r2SCAN run on LiAsSe2 (space group C2/m), Si(As), 1 in 8 finished: unit-cell parameter a = 7.873 Å, b = 7.808 Å, c-axis length = 5.774 Å, mean dopant–neighbour distance over the 3 closest atoms = 2.357 Å, ΔV_atom/V_atom = -1.599 %
rev-vdW-DF2 run on hexagonal GeSb4Te7, Ti(Sb) (site 2 of 2), 1 in 12 finished: unit-cell parameter a = 4.288 Å, c-axis length = 23.61 Å, mean dopant–neighbour distance over the 6 closest atoms = 2.860 Å, ΔV_atom/V_atom = -0.972 %
rev-vdW-DF2 run on Ge2Sb4S3Te5 (space group Pm) finished: unit-cell parameter a = 6.988 Å, b = 4.128 Å, c-axis length = 14.04 Å, calculated density = 5.726 g/cm³, mean nearest-neighbor separation = 2.787 Å, lattice parameter β (conventional cell) = 102.0 °
PBEsol run on Cd6S3SeTe2 (space group P3m1), Au(Cd) (site 3 of 6), 1 in 18 finished: unit-cell parameter a = 4.269 Å, c-axis length = 21.29 Å, ΔV_atom/V_atom = -1.122 %
PBE+D3(BJ) run on Ti2VS4Se2 (space group P3m1), Cl(Se) (site 2 of 2), 1 in 8 finished: unit-cell parameter a = 3.351 Å, c-axis length = 17.01 Å, mean dopant–neighbour distance over the 3 closest atoms = 2.485 Å, ΔV_atom/V_atom = 0.558 %
PBE run on Cd3ZnSSe3 (space group R3m) finished: unit-cell parameter a = 8.511 Å, c-axis length = 10.38 Å
PBE run on Ba2ZrTiO6 (space group P4mm) finished: unit-cell parameter a = 5.810 Å, c-axis length = 4.249 Å, calculated density = 5.902 g/cm³, mean nearest-neighbor separation = 2.159 Å, average distance d_avg from Ba to the 12 nearest atoms = 2.941 Å
PBEsol run on PbSiGe2 (space group R3m), Sn(Pb), 1 in 7 finished: unit-cell parameter a = 4.161 Å, c-axis length = 20.66 Å, mean dopant–neighbour distance over the 4 closest atoms = 2.604 Å, ΔV_atom/V_atom = -0.705 %